Computed values

| Compound | Space group | System | Method | Average nearest-neighbor outward relaxation at the defect site [Å] | Maximum host-atom displacement [Å] |
|---|---|---|---|---|---|
| Au2Ag | P-3m1 | neutral Ag vacancy, 27-atom cell | PBEsol | -0.038 | 0.040 |